Calculated properties

Ag6AsPS8 (Pm) by DFT-PBE (remark: doubtful: it includes the strain energy of another functional's geometry) → mixing enthalpy with respect to Pmn21 Ag3PS4 and Pmn21 Ag3AsS4 1.132 meV/atom